Calculated properties

Formula; Method; Remark; Result
decomposition of surface-bound CHCCHCHCC to surface-bound CCCHCHCC and hydrogen adatom on Mo(110); harmonic transition-state theory on r²SCAN+rVV10//rev-vdW-DF2; the same calculation in rev-vdW-DF2 missed its lab check on barriers; "200 °C forward rate constant, log10(k/s⁻¹) 3.1; 300 °C forward rate constant, log10(k/s⁻¹) 4.9; 400 °C forward rate constant, log10(k/s⁻¹) 6.2; base-10 logarithm of the per-site reverse rate constant in s⁻¹ at 300 °C and unit coverages 4.0"
reaction CH3C(C)CHC(CH3)CH2O* + O* → CH3C(C)CHC(CH3)CHO* + OH* on the Ru(0001) surface; harmonic transition-state theory on rev-vdW-DF2; this method missed its lab check on barriers; "lg(k_f/s⁻¹) at 200 °C, site-normalised, unit coverages -3.8; lg(k_f/s⁻¹) at 300 °C, site-normalised, unit coverages -0.8; lg(k_f/s⁻¹) at 400 °C, site-normalised, unit coverages 1.4; base-10 logarithm of the per-site reverse rate constant in s⁻¹ at 300 °C and unit coverages 1.3"
decomposition of surface-bound CH2CHCHCH2 to surface-bound CH2CHCCH2 and hydrogen adatom on Rh(211); harmonic transition-state theory on RPBE//rev-vdW-DF2; -; "200 °C forward rate constant, log10(k/s⁻¹) 1.6; 300 °C forward rate constant, log10(k/s⁻¹) 3.5; 400 °C forward rate constant, log10(k/s⁻¹) 4.9; base-10 logarithm of the per-site reverse rate constant in s⁻¹ at 300 °C and unit coverages 10.5; base-10 logarithm of the reactive sticking coefficient at 300 °C -0.1"